Formula & Symmetry & Method & Result \\
\hline
niobium carbide (Nb2C) & Pbcn & r²SCAN & nearest-neighbour Nb–C distance 2.18 Å \\
Y10In3Bi3 & P-62m & r²SCAN & nearest-neighbour Y–In distance 3.10 Å; nearest-neighbour Y–Bi distance 3.11 Å \\
Hf-Zr-Rh compound Hf3Zr2Rh2 & C2/m & r²SCAN & nearest-neighbour Hf–Rh distance 2.65 Å; nearest-neighbour Zr–Rh distance 2.81 Å \\
scandium bismuth nitride (Sc5Bi3N) & P63/mcm & r²SCAN & nearest-neighbour Sc–N distance 2.30 Å; nearest-neighbour Sc–Bi distance 2.97 Å; shortest Sc–Sc distance 2.98 Å \\
C8H5ClN4 & P-1 & r2SCAN+rVV10 & nearest-neighbour C–H distance 1.08 Å; nearest-neighbour C–N distance 1.32 Å; shortest C–C distance 1.39 Å; nearest-neighbour C–Cl distance 1.73 Å \\
Cr-Pd-Sn compound CrPd9Sn2 & P4/mmm & r²SCAN & nearest-neighbour Cr–Pd distance 2.76 Å; shortest Pd–Pd distance 2.76 Å; nearest-neighbour Pd–Sn distance 2.81 Å \\
francium potassium molybdenum chloride (Fr2KMoCl6) & Fm-3m & r2SCAN+U+rVV10 & nearest-neighbour Mo–Cl distance 2.47 Å; nearest-neighbour K–Cl distance 2.93 Å; nearest-neighbour Fr–Cl distance 3.83 Å \\
calcium indium nitride (Ca3InN3) & Cmcm & r²SCAN & nearest-neighbour In–N distance 2.09 Å; nearest-neighbour Ca–N distance 2.31 Å \\
C34H32Cl4CuN6O2 & P-1 & r2SCAN+rVV10 & nearest-neighbour N–Cu distance 1.98 Å; nearest-neighbour Cu–Cl distance 2.26 Å \\
Fe3Co5 & Imm2 & r²SCAN & shortest Co–Co distance 2.42 Å; nearest-neighbour Fe–Co distance 2.44 Å \\
Sr-Rh-Ag compound Sr3RhAg & P21/c & r²SCAN & shortest Rh–Rh distance 2.66 Å; shortest Ag–Ag distance 2.90 Å; nearest-neighbour Sr–Rh distance 3.01 Å \\
NiPTe & Pmn21 & r²SCAN & nearest-neighbour Ni–P distance 2.31 Å; nearest-neighbour Ni–Te distance 2.56 Å \\
barium silver gold iodide (Ba4AgAuI2) & P2/m & r2SCAN+rVV10 & nearest-neighbour Ba–Au distance 3.25 Å; nearest-neighbour Ba–Ag distance 3.30 Å; nearest-neighbour Ba–I distance 3.67 Å \\
Ta4C2AsP & P-6m2 & r²SCAN & nearest-neighbour Ta–C distance 2.21 Å; nearest-neighbour Ta–P distance 2.57 Å; nearest-neighbour Ta–As distance 2.66 Å \\
LaAsSe & Cmce & r2SCAN+rVV10 & shortest As–As distance 2.48 Å; nearest-neighbour La–Se distance 2.98 Å \\
La-Sc-Mg-Cu compound LaSc2MgCu4 & R-3m & r²SCAN & nearest-neighbour Mg–Cu distance 2.51 Å; nearest-neighbour Sc–Cu distance 2.69 Å; nearest-neighbour La–Cu distance 3.07 Å \\